ZrSn2Te6 (R-3) by rVV10 (remark: doubtful: it relaxed to a cell whose proportions differ from the given one's by over 8%) => lowest zone-centre optic mode frequency (negative when imaginary) 41.10 cm^-1